DFT results

* (001)-oriented monoclinic HfO2 after surface hydroxylation (7.6 × 10¹⁴ OH/cm² in bridging sites), C atom (bonded to 2 H, O and C) of intact adsorbed EtOH, surface coverage 0.95 nm⁻²: r2SCAN+rVV10 interatomic distance between bonded C and H atoms 1.09 Å, interatomic distance between bonded C and O atoms 1.45 Å, internuclear distance of the carbon-carbon bond 1.51 Å, height along the surface normal, measured from the adsorbate-free slab's topmost heavy atom 2.2 Å
* Pt(111), with a quarter layer of O in fcc hollows (2×2), C atom (in C9H15Pt; bonded to 3 H and Pt; 4.4 Å above the adsorbate-free surface's top heavy atom; one of 2 alike) of the adsorbed product of the step Pt(MeCp)Me3 → C9H15Pt* + H* (Pt(MeCp)Me3 dissociates at a C-H bond of the ring's methyl), coverage 0.94 per nm²: r2SCAN+rVV10 (remark: the program warned about the relaxation's electronic state; the product may have lower forms) interatomic distance between bonded C and H atoms 1.09 Å, interatomic distance between bonded C and Pt atoms 2.05 Å
* clean Ti(0001), C atom (in C2H3O; bonded to 3 H and C) of reacted acetic acid (split into C2H3O (on Ti) and OH (on Ti)), surface coverage 0.84 nm⁻²: r2SCAN+rVV10 (remark: other products may be lower) interatomic distance between bonded C and H atoms 1.10 Å, internuclear distance of the carbon-carbon bond 1.51 Å, height along the surface normal, measured from the adsorbate-free slab's topmost heavy atom 2.9 Å
* clean Ru(0001), C atom (bonded to H and 2 C, and to Ru of the surface; one of 2 alike) of intact adsorbed HfCp2Me2, surface coverage 0.99 nm⁻²: r2SCAN+rVV10 (remark: partly dissociated, with a bond stretched by over 18%) interatomic distance between bonded C and H atoms 1.08 Å, shortest C-C bond distance 1.40 Å, longest C–C bond length 1.46 Å, C–Ru bond length to the surface 2.44 Å, height along the surface normal, measured from the adsorbate-free slab's topmost heavy atom 2.4 Å